DFT results

r2SCAN+U gives Li2Co3MnO6 [C2/m] a density of 5.29 g/cm³. r²SCAN gives orthorhombic intermetallic PdInSn2 [#64] a density of 8.43 g/cm³, an energy above competing phases of 60 meV/atom, a cohesive energy of 3.52 eV/atom and a states at Fermi level of 0.28 per eV per atom. r2SCAN+U gives triclinic RbMoTeF5 [#2] a density of 4.35 g/cm³ and an energy above competing phases of 140 meV/atom. r2SCAN+U predicts that orthorhombic Li2V2O5(SO4) [#42] (no spin) has a density of 2.67 g/cm³.